Simulation summary

gas-phase reaction between MoO<sub>2</sub>Br<sub>2</sub> and SiH<sub>3</sub> yielding MoO<sub>2</sub>Br and SiH<sub>3</sub>Br by abstraction; CCSD(T)//ωB97X-D3(BJ) (remark: the same calculation in ωB97M-V missed its lab check on transition metals' reaction enthalpies); reaction enthalpy ΔH<sub>r</sub> (298 K): -34.0 kJ mol⁻¹
gas-phase reaction Al(CH2CHCH2)I2 → Al(CH2CHCH)I + HI; ωB97M(2)//PBE0-D3(BJ) (remark: not checked against measurements); heat of reaction, ΔH, at 298 K: 229.3 kJ mol⁻¹
the gas-phase reaction Nb(NtBu)(NEt2)3 + H2O → Nb(NtBu)(NEt2)2(OH) + HNEt2; PBE0-D3(BJ) (remark: not checked against measurements); ΔrH(298 K): -46.8 kJ mol⁻¹; ΔrS(298 K, 1 bar): 42 J/(mol K)
the gas-phase reaction Rh(thd)(CO)2 + NH3 → Rh(NH2)(CO)2 + Hthd, thd: 2,2,6,6-tetramethyl-3,5-heptanedionato; ωB97M(2)//PBE0-D3(BJ) (remark: not checked against measurements); ΔrH(298 K): 164.8 kJ mol⁻¹
gas-phase reaction Al(EtCp)(CH3)2 → Al(EtCp)(CH3) + CH3; r2SCAN-D4//PBE0-D3(BJ) (remark: not checked against measurements); heat of reaction, ΔH, at 298 K: 296.4 kJ mol⁻¹
the gas-phase insertion GeH4 + SiCl2 → GeH3SiHCl2; ωB97M-V//ωB97X-D3(BJ); reaction enthalpy ΔH<sub>r</sub> (298 K): -139.4 kJ mol⁻¹; free enthalpy of reaction Δ<sub>r</sub>G at 100 °C and 1 bar: -88.4 kJ mol⁻¹; free enthalpy of reaction Δ<sub>r</sub>G at 200 °C and 1 bar: -74.5 kJ mol⁻¹; free enthalpy of reaction Δ<sub>r</sub>G at 300 °C and 1 bar: -60.7 kJ mol⁻¹; free enthalpy of reaction Δ<sub>r</sub>G at 400 °C and 1 bar: -47.0 kJ mol⁻¹
the gas-phase protolysis RhCl(CO)2 + HI → RhI(CO)2 + HCl; CCSD(T)//ωB97X-D3(BJ) (remark: the same calculation in ωB97M-V missed its lab check on transition metals' reaction enthalpies); reaction enthalpy ΔH<sub>r</sub> (298 K): -35.4 kJ mol⁻¹
gas-phase reaction CH3CH2NHCH3 → CH3NH2 + C2H4; ωB97M-V//PBE0-D3(BJ) (remark: not checked against measurements); heat of reaction, ΔH, at 298 K: 80.1 kJ mol⁻¹
the gas-phase oxidative addition Ir(acac)(CO)2 + SiH4 → IrH(SiH3)(acac)(CO)2, acac: acetylacetonate; r2SCAN-D4//ωB97X-D3(BJ) (remark: the same calculation in ωB97M-V missed its lab check on transition metals' reaction enthalpies); reaction enthalpy ΔH<sub>r</sub> (298 K): -29.3 kJ mol⁻¹
gas-phase ligand-exchange reaction Ni(CH<sub>2</sub>CHCH<sub>2</sub>)<sub>2</sub> + BH<sub>3</sub> → NiH(CH<sub>2</sub>CHCH<sub>2</sub>) + BH<sub>2</sub>CH<sub>2</sub>CHCH<sub>2</sub>; PW6B95-D3(BJ)//ωB97X-D3(BJ) (remark: not checked against measurements); reaction enthalpy ΔH<sub>r</sub> (298 K): 116.4 kJ mol⁻¹
gas-phase reaction SiH3CH2CHCH2 → CH3CHCH2 + SiH2; CCSD(T)//PBE0-D3(BJ) (remark: not checked against measurements); heat of reaction, ΔH, at 298 K: 221.5 kJ mol⁻¹
gas-phase reaction AuMe3(PMe3) + H2O → AuMe2(OH)(PMe3) + CH4; ωB97M(2)//PBE0-D3(BJ) (remark: not checked against measurements); ΔrH(298 K): -32.3 kJ mol⁻¹
the gas-phase insertion Ti(CH3)Cl3 + SiH2 → Ti(SiH2CH3)Cl3; r2SCAN-D4//ωB97X-D3(BJ) (remark: the same calculation in ωB97M-V missed its lab check on transition metals' reaction enthalpies); reaction enthalpy ΔH<sub>r</sub> (298 K): -239.1 kJ mol⁻¹
gas-phase ligand exchange Pt(MeCp)(CH3)3 + SiH2Cl2 → Pt(MeCp)(CH3)2Cl + SiH2ClCH3; r2SCAN-D4//ωB97X-D3(BJ) (remark: not checked against measurements); reaction enthalpy ΔH<sub>r</sub> (298 K): 9.7 kJ mol⁻¹
gas-phase protolysis Mo(N(CH3)2)4 + HCl → Mo(N(CH3)2)3Cl + HN(CH3)2; r2SCAN-D4//ωB97X-D3(BJ) (remark: the same calculation in ωB97M-V missed its lab check on transition metals' reaction enthalpies); reaction enthalpy ΔH<sub>r</sub> (298 K): -66.1 kJ mol⁻¹
gas-phase reaction La(OEt)3 → LaH(OEt)2 + MeCHO; ωB97M-V//PBE0-D3(BJ) (remark: not checked against measurements); ΔrH(298 K): 241.2 kJ mol⁻¹; reaction free energy at 298 K and 1 bar: 192 kJ mol⁻¹; reaction free energy at 500 K and 1 bar: 156 kJ mol⁻¹; reaction free energy at 700 K and 1 bar: 118 kJ mol⁻¹
gas-phase reaction Ru(cod)(CO)3 → Ru(CO)3 + cod, cod: 1,5-cyclooctadiene; ωB97M(2)//PBE0-D3(BJ) (remark: not checked against measurements); heat of reaction, ΔH, at 298 K: 277.0 kJ mol⁻¹
gas-phase reaction Ta(OEt)5 + H2 → TaH(OEt)4 + EtOH; ωB97M-V//PBE0-D3(BJ) (remark: not checked against measurements); ΔrH(298 K): 122.2 kJ mol⁻¹; reaction free energy at 298 K and 1 bar: 104 kJ mol⁻¹; reaction free energy at 500 K and 1 bar: 91 kJ mol⁻¹; reaction free energy at 700 K and 1 bar: 79 kJ mol⁻¹
gas-phase reaction W(OiPr)6 → W(OH)(OiPr)5 + propene; PBE0-D3(BJ) (remark: not checked against measurements); ΔrH(298 K): 84.8 kJ mol⁻¹; ΔrS(298 K, 1 bar): 211 J/(mol K)
the gas-phase reaction cyclo[CHCHCHCHCHCHCHCH] → cyclo[CCHCHCCHCHCHCH] + H2; rev-vdW-DF2//PBE0-D3(BJ) (remark: not checked against measurements); heat of reaction, ΔH, at 298 K: 249.4 kJ mol⁻¹
RhCl2 + SiH3Cl abstraction channel of the gas-phase RhCl3 + SiH3 reaction; ωB97M-V//ωB97X-D3(BJ) (remark: this method missed its lab check on transition metals' reaction enthalpies; a ground state's spin is unsure); reaction enthalpy ΔH<sub>r</sub> (298 K): -275.1 kJ mol⁻¹; free enthalpy of reaction Δ<sub>r</sub>G at 100 °C and 1 bar: -271.7 kJ mol⁻¹; free enthalpy of reaction Δ<sub>r</sub>G at 200 °C and 1 bar: -270.6 kJ mol⁻¹; free enthalpy of reaction Δ<sub>r</sub>G at 300 °C and 1 bar: -269.4 kJ mol⁻¹; free enthalpy of reaction Δ<sub>r</sub>G at 400 °C and 1 bar: -268.3 kJ mol⁻¹
gas-phase reaction between WF<sub>6</sub> and SiH<sub>3</sub> yielding WF<sub>5</sub> and SiH<sub>3</sub>F by abstraction; ωB97M-V//ωB97X-D3(BJ) (remark: this method missed its lab check on transition metals' reaction enthalpies; strong spin-orbit coupling is left out); reaction enthalpy ΔH<sub>r</sub> (298 K): -141.2 kJ mol⁻¹; free enthalpy of reaction Δ<sub>r</sub>G at 100 °C and 1 bar: -157.1 kJ mol⁻¹; free enthalpy of reaction Δ<sub>r</sub>G at 200 °C and 1 bar: -160.7 kJ mol⁻¹; free enthalpy of reaction Δ<sub>r</sub>G at 300 °C and 1 bar: -164.1 kJ mol⁻¹; free enthalpy of reaction Δ<sub>r</sub>G at 400 °C and 1 bar: -167.4 kJ mol⁻¹
gas-phase ligand-exchange reaction IrF<sub>6</sub> + SiH<sub>2</sub>I<sub>2</sub> → IrF<sub>5</sub>I + SiH<sub>2</sub>FI; ωB97M-V//ωB97X-D3(BJ) (remark: not checked against measurements; strong spin-orbit coupling is left out); reaction enthalpy ΔH<sub>r</sub> (298 K): -130.0 kJ mol⁻¹; free enthalpy of reaction Δ<sub>r</sub>G at 100 °C and 1 bar: -143.2 kJ mol⁻¹; free enthalpy of reaction Δ<sub>r</sub>G at 200 °C and 1 bar: -146.6 kJ mol⁻¹; free enthalpy of reaction Δ<sub>r</sub>G at 300 °C and 1 bar: -150.0 kJ mol⁻¹; free enthalpy of reaction Δ<sub>r</sub>G at 400 °C and 1 bar: -153.5 kJ mol⁻¹
the gas-phase silylation HfCl4 + SiH4 → Hf(SiH3)Cl3 + HCl; PBE0-D3(BJ)//ωB97X-D3(BJ) (remark: not checked against measurements); reaction enthalpy ΔH<sub>r</sub> (298 K): 190.7 kJ mol⁻¹
the gas-phase reaction SiH2Me2 + NH3 → SiHMe2(NH2) + H2; r2SCAN-D4//PBE0-D3(BJ); ΔrH(298 K): -45.2 kJ mol⁻¹
the gas-phase reaction WHCl4 → WCl3 + HCl; ωB97M-V//PBE0-D3(BJ) (remark: not checked against measurements); ΔrH(298 K): 114.7 kJ mol⁻¹; reaction free energy at 298 K and 1 bar: 73 kJ mol⁻¹; reaction free energy at 500 K and 1 bar: 44 kJ mol⁻¹; reaction free energy at 700 K and 1 bar: 16 kJ mol⁻¹
the gas-phase reaction CH3CH(CH3)CHC(CH3)CH3 → CH3C(CH3)CHC(CH3)CH3 + H; ωB97M(2)//PBE0-D3(BJ) (remark: not checked against measurements); heat of reaction, ΔH, at 298 K: 360.4 kJ mol⁻¹
the gas-phase reaction Zn(NEtMe)2 → ZnH(NEtMe) + MeN=CHMe; r2SCAN-D4//PBE0-D3(BJ) (remark: not checked against measurements); ΔrH(298 K): 81.7 kJ mol⁻¹
gas-phase reaction ZnH(tBu) → Zn + isobutane; CCSD(T)//PBE0-D3(BJ) (remark: not checked against measurements); ΔrH(298 K): -45.6 kJ mol⁻¹
the gas-phase ligand exchange HfCl4 + Al(CH3)3 → Hf(CH3)Cl3 + Al(CH3)2Cl; PBE0-D3(BJ)//ωB97X-D3(BJ) (remark: not checked against measurements); reaction enthalpy ΔH<sub>r</sub> (298 K): 12.0 kJ mol⁻¹
gas-phase reaction InH2(SiMe3) → InH + SiHMe3; PBE0-D3(BJ) (remark: not checked against measurements); ΔrH(298 K): 20.9 kJ mol⁻¹; ΔrS(298 K, 1 bar): 108 J/(mol K)
the gas-phase reaction Si(CH3)3(OCH3) + HOSiH2OSiH2OH → Si(CH3)3(OSiH2OSiH2OH) + CH3OH, second reactant: a molecular model of a pair of neighbouring silanols; surface modeled: silica; CCSD(T)//ωB97X-D3(BJ) (remark: not checked against measurements); reaction enthalpy ΔH<sub>r</sub> (298 K): -20.8 kJ mol⁻¹